First-principles data

formula & symmetry & theory & remark & alloy formation enthalpy from the C2/m parent compounds CaPb$_{2}$Br$_{6}$ and CaPb$_{2}$Cl$_{6}$ [meV per atom] \\
\hline
Br1 Ca1 Cl5 Pb2 & Cm, #8 & DFT (r2SCAN) & doubtful: it includes the strain energy of another functional's geometry & 2.586 \\